DFT (r2SCAN) predicts that Co2NiW (I4/mmm, #139) has a ΔE_f of 0.10 eV/atom.
DFT-LDA gives the neutral point defect C_{i} in Ni7Si (Fm-3m, #225) (32-atom cell) (remark: doubtful) a M_tot per cell of 5.551 μ_B.
DFT (PBEsol) gives the point defect Fe_{Rh} in CrRh3 (Pm-3m, #221) (1 in 24) (remark: doubtful) a D(E) averaged from about 0.4 eV below to about 0.4 eV above E_F of 1.005 states/eV per atom and a spin polarization around the Fermi energy of 32.75 %.
r2SCAN+D3(BJ) predicts that FO7Ta3 (010) (Cmmm, #65) (5.3 Å film) has an electron affinity of 3.25 eV.